Calculated properties

Crystal, Case, Functional, Remark, "Isotropic Zn-67 hyperfine coupling constant of the atom with the largest spin density, charge state +1 [MHz]"
an O vacancy near the interface of amorphous Al2O3 on amorphous InGaZn4O7, "1.4 Å into the amorphous InGaZn4O7 from interface 2, at a site bonded to 2 In + 2 Zn", DFT-HSE06, one site in one model; this method missed its lab check, 262.6